Computed values

| formula | space group | method | result |
|---|---|---|---|
| C11H18N4O5SZn | P-1 | r²SCAN+rVV10 | electrons per atom (filled shells, C 2p) 2.8; band centre from the valence band top (filled shells, C 2p) -4.43 eV; electrons per atom (filled shells, O 2p) 5.0; band centre from the valence band top (filled shells, O 2p) -3.61 eV; electrons per atom (filled shells, S 3p) 1.2; band centre from the valence band top (filled shells, S 3p) -6.66 eV |
| Sr2Pt6GaB | R-3m | DFT (r2SCAN) | electrons per atom (filled shells, B 2p) 2.7; band centre from the Fermi level (filled shells, B 2p) -4.98 eV |
| LaMg3Pd2 | P6/mmm | DFT (r2SCAN) | electrons per atom (filled shells, La 5d) 2.4; band centre from the Fermi level (filled shells, La 5d) -1.96 eV; electrons per atom (filled shells, La 4f) 0.1; band centre from the Fermi level (filled shells, La 4f) -1.74 eV; electrons per atom (filled shells, Pd 4d) 9.6; band centre from the Fermi level (filled shells, Pd 4d) -3.22 eV |
| TlAsOF4 | P21/c | DFT (r2SCAN) | electrons per atom (filled shells, Tl 6s) 1.9; band centre from the valence band top (filled shells, Tl 6s) -1.20 eV; electrons per atom (filled shells, Tl 6p) 0.3; band centre from the valence band top (filled shells, Tl 6p) -3.24 eV; electrons per atom (filled shells, As 4s) 0.7; band centre from the valence band top (filled shells, As 4s) -9.71 eV |
| (C6H6O2)(C10H2N4) | P-1 | r²SCAN+rVV10 | electrons per atom (filled shells, C 2p) 2.5; band centre from the valence band top (filled shells, C 2p) -5.85 eV; electrons per atom (filled shells, H 1s) 0.6; band centre from the valence band top (filled shells, H 1s) -7.00 eV; electrons per atom (filled shells, O 2p) 4.7; band centre from the valence band top (filled shells, O 2p) -5.25 eV |
| C4H14F6N8S2Si | P-1 | r²SCAN+rVV10 | electrons per atom (filled shells, Si 3p) 0.6; band centre from the valence band top (filled shells, Si 3p) -6.54 eV; electrons per atom (filled shells, C 2p) 1.8; band centre from the valence band top (filled shells, C 2p) -6.46 eV; electrons per atom (filled shells, N 2p) 3.8; band centre from the valence band top (filled shells, N 2p) -5.81 eV |
| Na2Hf(OH)6 | R-3 | r²SCAN+rVV10 | electrons per atom (filled shells, Hf 5d) 1.7; band centre from the valence band top (filled shells, Hf 5d) -2.99 eV; electrons per atom (filled shells, O 2p) 5.1; band centre from the valence band top (filled shells, O 2p) -2.00 eV; electrons per atom (filled shells, H 1s) 0.3; band centre from the valence band top (filled shells, H 1s) -4.96 eV |
| MgPd7Se2 | I4/mmm | DFT (r2SCAN) | electrons per atom (filled shells, Pd 4d) 9.3; band centre from the Fermi level (filled shells, Pd 4d) -2.83 eV; electrons per atom (filled shells, Se 4p) 4.3; band centre from the Fermi level (filled shells, Se 4p) -5.47 eV |
| Ag2CdSnBr6 | R3 | r²SCAN+rVV10 | electrons per atom (filled shells, Sn 5p) 1.4; electrons per atom (filled shells, Br 4p) 5.5; band centre from the valence band top (filled shells, Br 4p) -2.68 eV |
| PbCoOsO6 | P312 | r²SCAN+U | electrons per atom (filled shells, Pb 6s) 1.8; band centre from the valence band top (filled shells, Pb 6s) -6.06 eV; electrons per atom (filled shells, Pb 6p) 0.8; band centre from the valence band top (filled shells, Pb 6p) -4.49 eV; electrons per atom (filled shells, Co 3d) 7.1; band centre from the valence band top (filled shells, Co 3d) -2.89 eV |
| Fe2Co4AlSi | R-3m | DFT (r2SCAN) | electrons per atom (filled shells, Fe 3d) 6.6; band centre from the Fermi level (filled shells, Fe 3d) -3.58 eV; electrons per atom (filled shells, Co 3d) 7.9; band centre from the Fermi level (filled shells, Co 3d) -2.51 eV; electrons per atom (filled shells, Al 3p) 2.7; band centre from the Fermi level (filled shells, Al 3p) -4.13 eV |
| zirconium oxysulfate | C2/c | DFT (r2SCAN) | electrons per atom (filled shells, Zr 4d) 1.8; band centre from the valence band top (filled shells, Zr 4d) -3.00 eV; electrons per atom (filled shells, S 3p) 1.2; band centre from the valence band top (filled shells, S 3p) -6.70 eV; electrons per atom (filled shells, O 2p) 4.9; band centre from the valence band top (filled shells, O 2p) -2.81 eV |
| PaOI3 | C2/m | r²SCAN+rVV10 | electrons per atom (filled shells, I 5p) 5.1; band centre from the valence band top (filled shells, I 5p) -1.57 eV |
| CsPH2Cl8 | P-1 | r²SCAN+rVV10 | electrons per atom (filled shells, Cs 5p) 6.0; band centre from the valence band top (filled shells, Cs 5p) -6.07 eV; electrons per atom (filled shells, P 3p) 2.6; electrons per atom (filled shells, H 1s) 0.4; band centre from the valence band top (filled shells, H 1s) -5.15 eV; electrons per atom (filled shells, Cl 3p) 5.3 |
| SrMgCu2Si2 | P-3m1 | DFT (r2SCAN) | electrons per atom (filled shells, Cu 3d) 9.7; band centre from the Fermi level (filled shells, Cu 3d) -3.62 eV; electrons per atom (filled shells, Si 3p) 3.8; band centre from the Fermi level (filled shells, Si 3p) -2.75 eV |
| PbBeSiO4 | Cm | DFT (r2SCAN) | electrons per atom (filled shells, O 2p) 5.1; band centre from the valence band top (filled shells, O 2p) -2.75 eV |
| C24H34Cl2N4NiO4P2S4 | P-1 | r²SCAN+rVV10 | electrons per atom (filled shells, N 2p) 3.7; band centre from the valence band top (filled shells, N 2p) -5.97 eV; electrons per atom (filled shells, H 1s) 0.7; band centre from the valence band top (filled shells, H 1s) -6.25 eV; electrons per atom (filled shells, Ni 3d) 8.7; band centre from the valence band top (filled shells, Ni 3d) -0.90 eV |
| LiPb2BiSe4 | P2/m | r²SCAN+rVV10 | electrons per atom (filled shells, Pb 6s) 1.9; band centre from the valence band top (filled shells, Pb 6s) -7.42 eV; electrons per atom (filled shells, Pb 6p) 1.6; electrons per atom (filled shells, Bi 6s) 1.9; band centre from the valence band top (filled shells, Bi 6s) -10.72 eV; electrons per atom (filled shells, Bi 6p) 2.3 |
| Ca4Rh9Ga5 | R-3m | DFT (r2SCAN) | electrons per atom (filled shells, Rh 4d) 8.5; band centre from the Fermi level (filled shells, Rh 4d) -2.11 eV; electrons per atom (filled shells, Ga 4s) 1.2; band centre from the Fermi level (filled shells, Ga 4s) -6.85 eV; electrons per atom (filled shells, Ga 4p) 2.2; band centre from the Fermi level (filled shells, Ga 4p) -3.19 eV |
| LaFePdSb2 | P21/m | DFT (r2SCAN) | electrons per atom (filled shells, La 5d) 2.2; band centre from the Fermi level (filled shells, La 5d) -2.57 eV; electrons per atom (filled shells, La 4f) 0.2; band centre from the Fermi level (filled shells, La 4f) -1.66 eV; electrons per atom (filled shells, Fe 3d) 6.8; band centre from the Fermi level (filled shells, Fe 3d) -2.46 eV |
| half-Heusler TaRhSn | - | DFT (r2SCAN) | electrons per atom (filled shells, Ta 5d) 3.8; band centre from the valence band top (filled shells, Ta 5d) -1.88 eV; electrons per atom (filled shells, Rh 4d) 8.3; band centre from the valence band top (filled shells, Rh 4d) -2.91 eV; electrons per atom (filled shells, Sn 5s) 1.3; band centre from the valence band top (filled shells, Sn 5s) -7.61 eV |
| La6Co13Sb | I4/mcm | DFT (r2SCAN) | electrons per atom (filled shells, Sb 5s) 1.5; band centre from the Fermi level (filled shells, Sb 5s) -9.48 eV; electrons per atom (filled shells, Sb 5p) 3.7; band centre from the Fermi level (filled shells, Sb 5p) -2.77 eV |
| YbFe6Ge6 | P6/mmm | DFT (r2SCAN) | electrons per atom (filled shells, Ge 4s) 1.4; band centre from the Fermi level (filled shells, Ge 4s) -9.22 eV; electrons per atom (filled shells, Ge 4p) 2.9; band centre from the Fermi level (filled shells, Ge 4p) -3.94 eV |
| La2NbIr4Ge3 | P-4m2 | DFT (r2SCAN) | electrons per atom (filled shells, Ir 5d) 8.0; band centre from the Fermi level (filled shells, Ir 5d) -3.13 eV; electrons per atom (filled shells, Ge 4s) 1.4; band centre from the Fermi level (filled shells, Ge 4s) -9.57 eV; electrons per atom (filled shells, Ge 4p) 2.9; band centre from the Fermi level (filled shells, Ge 4p) -3.95 eV |
| Sr3AsP | C2/c | r²SCAN+rVV10 | electrons per atom (filled shells, As 4s) 1.8; band centre from the valence band top (filled shells, As 4s) -8.92 eV; electrons per atom (filled shells, As 4p) 4.9; band centre from the valence band top (filled shells, As 4p) -0.82 eV; electrons per atom (filled shells, P 3p) 4.9; band centre from the valence band top (filled shells, P 3p) -0.86 eV |
| Cr(NH3)4(OH)Cl2·2H2O | P-1 | r²SCAN+U+rVV10 | electrons per atom (filled shells, N 2p) 4.3; band centre from the valence band top (filled shells, N 2p) -5.37 eV; electrons per atom (filled shells, H 1s) 0.4; band centre from the valence band top (filled shells, H 1s) -6.69 eV; electrons per atom (filled shells, Cr 3d) 4.1; band centre from the valence band top (filled shells, Cr 3d) -1.63 eV |
| Y3OsO7 | C2221 | DFT (r2SCAN) | electrons per atom (filled shells, Y 4d) 1.1; band centre from the valence band top (filled shells, Y 4d) -3.53 eV; electrons per atom (filled shells, Os 5d) 5.2; band centre from the valence band top (filled shells, Os 5d) -4.32 eV; electrons per atom (filled shells, O 2p) 4.9; band centre from the valence band top (filled shells, O 2p) -3.25 eV |
| CeBi2O4Te | P4/mmm | r²SCAN+U | electrons per atom (filled shells, Bi 6p) 1.6; band centre from the Fermi level (filled shells, Bi 6p) -4.89 eV; electrons per atom (filled shells, O 2p) 4.8; band centre from the Fermi level (filled shells, O 2p) -4.14 eV; electrons per atom (filled shells, Te 5s) 1.9; band centre from the Fermi level (filled shells, Te 5s) -10.58 eV |
| MoRh2Cu | I4/mmm | DFT (r2SCAN) | electrons per atom (filled shells, Mo 4d) 5.1; band centre from the Fermi level (filled shells, Mo 4d) -3.24 eV; electrons per atom (filled shells, Rh 4d) 8.2; band centre from the Fermi level (filled shells, Rh 4d) -3.09 eV; electrons per atom (filled shells, Cu 3d) 9.6; band centre from the Fermi level (filled shells, Cu 3d) -3.10 eV |
| Y5Sb2P | Pnma | r²SCAN+rVV10 | electrons per atom (filled shells, P 3p) 3.8; band centre from the Fermi level (filled shells, P 3p) -3.42 eV |
| Ni15In4Si | P4/mmm | DFT (r2SCAN) | electrons per atom (filled shells, Si 3p) 3.0; band centre from the Fermi level (filled shells, Si 3p) -5.06 eV |
| Y4Rh9Ga5 | R-3m | DFT (r2SCAN) | electrons per atom (filled shells, Y 4d) 1.9; band centre from the Fermi level (filled shells, Y 4d) -2.36 eV; electrons per atom (filled shells, Rh 4d) 8.4; band centre from the Fermi level (filled shells, Rh 4d) -2.40 eV; electrons per atom (filled shells, Ga 4s) 1.1; band centre from the Fermi level (filled shells, Ga 4s) -7.08 eV |